Simulation summary

Crystal, Space group, Method, Result
C7H9LiO9S, "P-1, No. 2", r2SCAN+rVV10, field gradient Vzz (Li) 0.065 ×10²¹ V/m²; field gradient's asymmetry (Li) 0.17; quadrupole coupling size (Li) 0.063 MHz; highest NQR line (Li) 0.032 MHz; field gradient Vzz (S) -1.21 ×10²¹ V/m²; field gradient's asymmetry (S) 0.30
Ag2 Ba1 Se2, "I4_1/amd, No. 141", r2SCAN+rVV10, field gradient Vzz (Se) -15.7 ×10²¹ V/m²; field gradient's asymmetry (Se) 0.34
Ni1 S4 Y5, "C2/m, No. 12", r²SCAN, field gradient Vzz (Ni) 3.62 ×10²¹ V/m²; field gradient's asymmetry (Ni) 0.94; quadrupole coupling size (Ni) 14.2 MHz; highest NQR line (Ni) 8.07 MHz
Al1 Rh1 Ru1 Sc1, "Pmmm, No. 47", r²SCAN, field gradient Vzz (Sc) -1.39 ×10²¹ V/m²; field gradient's asymmetry (Sc) 0.71; quadrupole coupling size (Sc) 7.41 MHz; highest NQR line (Sc) 1.50 MHz; field gradient Vzz (Ru) 6.02 ×10²¹ V/m²; field gradient's asymmetry (Ru) 0.06
Ba1 Nb1 O6 Sr1 W1, "F-43m, No. 216", r2SCAN+U, field gradient Vzz (Ba) -0.028 ×10²¹ V/m²; field gradient's asymmetry (Ba) 0.00; quadrupole coupling size (Ba) 0.162 MHz; highest NQR line (Ba) 0.081 MHz; field gradient Vzz (Sr) -0.021 ×10²¹ V/m²; field gradient's asymmetry (Sr) 0.00
Ni15 Ti4 Zn1, "P4/mmm, No. 123", r²SCAN, field gradient Vzz (Zn) 0.25 ×10²¹ V/m²; field gradient's asymmetry (Zn) 0.00; quadrupole coupling size (Zn) 0.735 MHz; highest NQR line (Zn) 0.220 MHz
C24H42Br2N2S2Si2, "P-1, No. 2", r2SCAN+rVV10, field gradient Vzz (S) 16.5 ×10²¹ V/m²; field gradient's asymmetry (S) 0.34; quadrupole coupling size (S) 27.6 MHz; highest NQR line (S) 14.1 MHz; field gradient Vzz (Br) 76.5 ×10²¹ V/m²; field gradient's asymmetry (Br) 0.11
Cr1 Mg6 O8, "Fm-3m, No. 225", r2SCAN+U, field gradient Vzz (Mg) 0.55 ×10²¹ V/m²; field gradient's asymmetry (Mg) 0.07; quadrupole coupling size (Mg) 2.67 MHz; highest NQR line (Mg) 0.800 MHz; field gradient Vzz (Cr) 10.9 ×10²¹ V/m²; field gradient's asymmetry (Cr) 0.00
ScAuAl2, Cmcm, r²SCAN, field gradient Vzz (Sc) 2.05 ×10²¹ V/m²; field gradient's asymmetry (Sc) 0.83; quadrupole coupling size (Sc) 10.9 MHz; highest NQR line (Sc) 2.17 MHz; field gradient Vzz (Al) 0.77 ×10²¹ V/m²; field gradient's asymmetry (Al) 0.22
Al5 Ca1 La4, "P4/mmm, No. 123", r²SCAN, field gradient Vzz (Ca) 0.22 ×10²¹ V/m²; field gradient's asymmetry (Ca) 0.00; quadrupole coupling size (Ca) 0.213 MHz; highest NQR line (Ca) 0.046 MHz
ScWRu2, P4/mmm, r²SCAN, field gradient Vzz (Sc) 0.02 ×10²¹ V/m²; field gradient Vzz (W) 0.70 ×10²¹ V/m²; field gradient's asymmetry (W) 0.00; field gradient Vzz (Ru) 4.16 ×10²¹ V/m²; field gradient's asymmetry (Ru) 0.00; quadrupole coupling size (Ru) 46.2 MHz
As4 Co1 Ni2, "C2/m, No. 12", r²SCAN, field gradient Vzz (Co) -2.64 ×10²¹ V/m²; field gradient's asymmetry (Co) 0.33; quadrupole coupling size (Co) 26.8 MHz; highest NQR line (Co) 5.69 MHz; field gradient Vzz (Ni) 1.42 ×10²¹ V/m²; field gradient's asymmetry (Ni) 0.15